Formula & Symmetry & Case & Method & Remark & E$_{em}$ for hole capture at q = +1 (vertical, if radiative) [eV] & Vertical valence-band-to-defect transition energy, initial charge +2 [eV] \\
\hline
monoclinic HfO$_{2}$ & P2$_{1}$/c & pair made of substitutional C on the O site and a H interstitial (C$_\text{O}$–H$_\text{i}$), O site surrounded by 3 Hf atoms averaging 2.08 Å away, m$_{tot}$(q = +2) = 1 μB, m$_{tot}$(q = +1) = 0 μB & DD-r²SCAN & it has rearranged away from the named sites; one charge is never the lowest (negative U); the host also self-traps holes; such values missed their lab check & 1.75 & 4.12 \\